Computed values

Calculations on monoclinic GeSn3Si2N8 (Pm, #6) with PET-OMat-S (machine-learned potential) yield a shear modulus (Hill average) of 52.52 GPa, a Young's modulus (Hill average) of 140.7 GPa, a highest zone-centre vibration of the computed cell of 932.0 cm⁻¹, an energy of mixing from GeSi5N8 and GeSn5N8 in the Pm structure of 66.78 meV/atom, a Poisson's ratio (Hill average) of 0.339 and a Vickers hardness (empirical estimate) of 7.930 GPa. Calculations on trigonal CdZn3S2Se2 (P3m1, #156) with DFT-PBEsol yield a shear modulus (Hill average) of 25.10 GPa, a Young's modulus (Hill average) of 66.76 GPa, an elastic constant C11 of 97.84 GPa and an elastic constant C12 of 49.52 GPa. Calculations on tetragonal Ga2SbP (P-4m2, #115) with DFT-PBEsol yield a shear modulus (Hill average) of 38.77 GPa, a Young's modulus (Hill average) of 96.90 GPa, an energy of mixing from GaP and GaSb in the F-43m structure of 72.13 meV/atom, a Poisson's ratio (Hill average) of 0.250, a longitudinal speed of sound in a polycrystal of 4.801 km/s and a transverse speed of sound in a polycrystal of 2.773 km/s. With DFT-PBEsol, we obtain for FeAs4 (C2/c) a shear modulus (Hill average) of 76.20 GPa, a Young's modulus (Hill average) of 186.5 GPa, a Poisson's ratio (Hill average) of 0.224, a longitudinal speed of sound in a polycrystal of 5.691 km/s and a transverse speed of sound in a polycrystal of 3.396 km/s.